First-principles data

r2SCAN predicts that HfNI in Pmmn has a VB1–VB2 splitting at the VBM of 0.25 eV, a minimum energy separation to the next conduction band for states near the CBM of 1.53 eV, a minimum splitting between the top two valence bands near the VBM of 0.20 eV and a limited conduction-band density-of-states mass m$_{d}$ from r²SCAN of 0.42 m_0.
r2SCAN+rVV10 predicts that BaMnSbF in P4/nmm has a VB1–VB2 splitting at the VBM of 0.00 eV, a minimum energy separation to the next conduction band for states near the CBM of 0.00 eV, a minimum splitting between the top two valence bands near the VBM of 0.00 eV, an energy separation between the CBM and the opposite-spin conduction band edge of 0.00 eV and a magnitude of the exchange splitting of the valence band edge of 0.00 eV.